First-principles data

r2SCAN run on ScYN2 (space group R-3m) (remark: without LO-TO splitting) finished: highest-frequency Γ mode without LO–TO splitting = 617 cm⁻¹